Simulation summary

| crystal | symmetry | system | functional | remark | isotropic ¹⁷⁷Hf hyperfine coupling a [MHz] | axial ¹⁷⁷Hf hyperfine coupling b (A∥ = a + 2b) [MHz] |
|---|---|---|---|---|---|---|
| monoclinic HfO2 | P21/c | In on Hf's site next to a vacancy of O, charge -2, spin 1/2, on the O site with 3 Hf at a mean 2.08 Å, about C1 symmetry, nucleus: Hf with 7 O at 2.04 to 2.26 Å, 5.8 Å from the atom with the most spin | hybrid DFT (HSE06) | hardly checked against measurements for such a metal; the orbital term is left out, and may be large; the isotropic part lacks core polarization | 9.72 | -0.34 |